Simulation summary

TiPtSi2 (space group Pm), neutral Pt-on-Ti antisite (site 2 of 4), 32-atom cell, from the pure elements / PET-OMat-S (machine-learned potential) / E_f -0.63 eV
Zn4HgS3Se2 (space group Cm), neutral mercury antisite on the zinc site (site 4 of 4), calculated in a cell of 30 atoms / PBE0 / calculated width of the largest electronic gap close to E_F 1.919 eV / calculated HOMO-LUMO energy gap ΔE_HL 1.919 eV